DFT results

monoclinic PbMg3Se2Te2 in Cm, on the lattice of PbCd3Se2Te2
functional: HSE06@PBE
calculated band gap: 2.28 eV

tetragonal Nb4VSi in P4/mcc
functional: PBEsol
volume: 16.5 Å³ per atom